First-principles data

Crystal & Case & Theory & Remark & Transition level above valence band of 4H-SiC (+2/+1) [eV] \\
\hline
C dangling bond (backed by three Si, a C adatom over a second-layer C) with added H near the interface of SiO2 on the polar faces of 4H-SiC & 0.4 Å into the amorphous SiO2 from interface 1, the Si face, (0001), of 4H-SiC against SiO2 & HSE06 hybrid DFT & one site in one model; a metastable level; a lower structure may be missing; the defect moves or rebonds away from this site; this method missed its lab check & 1.18 \\